| Compound | Symmetry | System | Theory | Surface energy [J/m2] |
|---|---|---|---|---|
| Ni7Cu3 | C2/m | (110) surface, 10.1 Å film | PET-OMat-S (machine-learned potential) | 2.3 |
| ScBN$_2$(11$\bar{2}$0) | P3m1 | d$_{slab}$ = 9.1 Å | MACE-MPA-0 (machine-learned potential) | -1.2 |